- niobium arsenide (I4₁md), free-standing (112) nanofilm (thickness 1.13 nm), 10-atomic-layer slab, asymmetric termination, ordered Cl adsorption on the Nb-terminated top side at a coverage of 3.2 × 10¹⁴ atoms/cm²: PBEsol on rescaled r2SCAN geometries (remark: not checked against measurements) adsorption energy per Cl atom (against ½ Cl2, negative if bound, without zero-point energy) -3.25 eV
- HZO (Pc), defect pair of an Y substitutional on Hf and a W substitutional on Hf, polar orthorhombic phase, Hf and Zr in alternate (001) planes, charge 0, spin 1/2, about C1 symmetry, nucleus: Zr with 7 O at 2.02 to 2.27 Å, 3.41 Å from the atom with the most spin: HSE06 (remark: hardly checked against measurements for such a metal; the isotropic part is numerically unsure by about 3 MHz; the isotropic part lacks core polarization) principal ⁹¹Zr hyperfine value (smallest in size) -5.43 MHz, principal ⁹¹Zr hyperfine value (middle in size) -6.09 MHz, principal ⁹¹Zr hyperfine value (largest in size) -8.00 MHz
- AlH(hfac) adsorbed on Al/Cu-terminated θ-CuAl2(101), hfac: hexafluoroacetylacetonate: rev-vdW-DF2 longest O-C bond length within the adsorbate 1.45 Å, longest C-C bond length within the adsorbate 1.53 Å, longest C-F bond length within the adsorbate 1.36 Å
- substitutional fluorine impurity (F_O) in low-density (5.53 g cm⁻³) amorphous InGaZnO₄, charge state +1, fluoride ion, bond lengths F–In 2.10 Å and F–Zn 2.16 Å: r2SCAN (remark: a learned potential made the glass; it settled at another place or with other bonds) highest harmonic wavenumber of the defect's atoms, with the host held 382 cm-1, Bader charge of that F -0.79 e
- amorphous oxide of Ga and Zn in the atomic ratio 1:1, O atom (bonded to 2 Ga and 2 Zn; 2.59 Å from the defect) at an O vacancy (charge +2; the missing O was bonded to 2 Ga and 1 Zn; nearest metals Ga at 1.8 Å, Zn at 2.5 Å, Ga at 2.6 Å, Ga at 2.7 Å and Ga at 3.4 Å): r2SCAN (remark: not checked against measurements; a learned potential made the glass; includes a lasting rearrangement of the glass; without the cell's charged background, about 0.2 eV higher per unit of positive charge; with the core hole its sign may differ) initial-state O 1s binding-energy shift (relative to its element's mean in the defect-free film) 0.79 eV, initial-state O 1s binding-energy shift (relative to the same atom without the defect) 0.38 eV
- amorphous In-Ga-Zn oxide (In:Ga:Zn = 2:3:1), Ga atom (bonded to 5 O; 3.90 Å from the defect) at interstitial H (charge -1; as H on metal; nearest metals Ga at 1.6 Å, Ga at 2.3 Å, Ga at 2.5 Å, Ga at 2.7 Å and Ga at 3.0 Å): r2SCAN (remark: not checked against measurements; a learned potential made the glass; usually not the lowest form at this charge; without the cell's charged background, about 0.2 eV higher per unit of positive charge; with the core hole its sign may differ) initial-state Ga 1s binding-energy shift (relative to its element's mean in the defect-free film) 0.13 eV, initial-state Ga 1s binding-energy shift (relative to the same atom without the defect) -0.01 eV
- trimolybdenum silicide (Pm3̄n), Sb substitutional on Mo: optB86b-vdW on r2SCAN geometries (remark: not checked against measurements) solution energy (against bulk Sb and bulk Mo) 3.51 eV
- monoclinic HfO₂ (P21/c) with Mg on 3.12% of its metal sites, 1.56% of its O sites vacant as charge compensation and an extra 1.56% vacant without it, fully relaxed, single Hf₃₁MgO₆₂ SQS: r2SCAN (remark: not checked against measurements) energy relative to the polar Pca21 phase -54.3 meV per formula unit
- gas-phase ion-pair formation e⁻ + RhCp(PH3) → RhCp⁻ + PH3⁺ + e⁻: CCSD(T)//ωB97X-D3(BJ) (remark: not checked against measurements; a ground state's spin is unsure) thermochemical threshold energy at 0 K 10.70 eV
- low quartz (silica), defect pair of a Zr substitutional on Si and a Ga substitutional on Si, charge 0, spin 1/2, about C1 symmetry, nucleus: Ga with 4 O at 1.75 to 1.93 Å, part of the defect, 1.93 Å from the atom with the most spin: DD-PBE0 on HSE06 geometries (remark: HSE06, which gave the structure, may spread the hole too far; the isotropic part lacks core polarization) isotropic ⁶⁹Ga hyperfine coupling a -65.4 MHz, axial ⁶⁹Ga hyperfine coupling b (A∥ = a + 2b) -1.16 MHz
- near-interface O vacancy at SiO₂ on fully relaxed Si₀.₅Ge₀.₅(001), d = 0.0 Å from interface 1 into a-SiO₂, local coordination 2 × Si: HSE06 (remark: one site in one model) net spin moment (charge state -1) 1 μB, shortest distance across the vacancy, Si-Si (charge state -1) 3.93 Å, largest Hirshfeld spin of one atom, on Si (charge state -1) 0.53 μB
- short-circuited Pt(111)/Hf₀.₅Zr₀.₅O₂(111)/Pt(111) capacitor with the film in the ferroelectric Pca2_1 phase, 6 cation planes thick, ordered alloy, fcc Pt strained to fit the film, abrupt single-domain model, polarization counted from cubic fluorite, with W in place of all the outermost cations and 1 O added for each outermost cation at its top interface: RPBE on r2SCAN+rVV10 geometries (remark: not checked against measurements; an electrode reconstructed) energy difference between the polarities (polarized up minus down) 0.18 J/m²